[MACE-MPA-0 (machine-learned potential)] Au3Ba2 in #166: enthalpy of formation = -0.7 eV per atom
[GGA-PBEsol] CdNaO2Rb in #12 (remark: doubtful): static εr = 11